CsRu2As2 (space group I4/mmm), (101) surface, 11.6 Å film by PBEsol => density of states within about 0.2 eV of the Fermi level 0.763 states/eV per atom
MgB2F8 (space group C2/m) by HSE12s => theoretical band gap 11.41 eV
Ba$_6$O$_5$F (space group C2/m) by PBEsol (remark: without LO-TO splitting) => highest zone-center phonon 331 cm-1
ZnCd$_2$S$_2$Te (100) (space group Imm2), 8.3 Å film by sX-LDA => theoretical band gap 1.98 eV